{"formula": "W2Ta", "sg": "No. 139", "case": "neutral N interstitial (N_i), 27-atom host supercell", "xc": "rev-vdW-DF2", "density of states within about 0.4 eV of the Fermi energy [states/eV per atom]": 0.378}
{"formula": "Ti4CSb2P", "sg": "P-3m1", "xc": "DFT (PBEsol)", "density of states within about 0.4 eV of the Fermi energy [states/eV per atom]": 0.604}
{"formula": "ordered Ga0.75Al0.25Sb", "sg": "No. 23", "case": "Ga-site Cd (Cd_Ga) (site 2 of 2), 1 in every 9 substituted", "xc": "rMS-RPBEl", "density of states within about 0.4 eV of the Fermi energy [states/eV per atom]": 0.388}
{"formula": "Sc2Ir3Rh3B4", "sg": "P2/m", "case": "Pt substituting for Ir (site 1 of 2), 1 in 6", "xc": "DFT (PBEsol)", "density of states within about 0.4 eV of the Fermi energy [states/eV per atom]": 0.405}